According to B2GP-PLYP-D3(BJ)//ωB97X-D3(BJ), the gas-phase ion-pair formation e⁻ + RhCp(CO)(PF3) → RhCp(PF3)⁻ + CO⁺ + e⁻ (remark: not checked against measurements) has a thermochemical onset at 0 K of 14.84 eV.

At the ωB97M-V//ωB97X-D3(BJ) level, the gas-phase dissociative electron attachment e⁻ + Si(OMe)(OEt) → Si(OEt) + OCH3⁻ (remark: not checked against measurements) shows a thermochemical onset at 0 K of 3.32 eV.